Computed values

When hexagonal MnRbBr<sub>3</sub> in P6<sub>3</sub>cm, #185 is calculated with r2SCAN+U+rVV10, the electron effective mass in the ab plane is 6.4 m0 and the electron mass parallel to the c-axis is 42 m0.